Computed values

LiMg2AlF8 (P312, No. 149), gap: HSE06, wavelength: 200, thickness: 500 by r²SCAN with independent particles and HSE06's gap → polarization anisotropy of the absorption onset 0.25 eV, α(200 nm) 0.00 per μm, IPA optical dielectric constant 1.92, νd 142.5
Li2CrO3 (C2/c), gap: own, wavelength: 589, thickness: 500 by r²SCAN+U with independent particles and r²SCAN+U's gap → polarization anisotropy of the absorption onset 0.49 eV, α(589 nm) 0.95 per μm, theoretical maximum solar cell efficiency for a film 500 nm thick 17.4 %, IPA optical dielectric constant 4.36
rubidium germyl (Pnma, No. 62), gap: HSE06, wavelength: 589, thickness: 500 by r²SCAN+rVV10 with independent particles and HSE06's gap → polarization anisotropy of the absorption onset 0.16 eV, α(589 nm) 0.00 per μm, IPA optical dielectric constant 3.62, νd 12.5
Sc4(SO3)(SO4)5 (P1, No. 1), gap: HSE06, wavelength: 589, thickness: 500 by r²SCAN with independent particles and HSE06's gap → polarization anisotropy of the absorption onset 0.03 eV, α(589 nm) 0.00 per μm, IPA optical dielectric constant 2.60, νd 46.3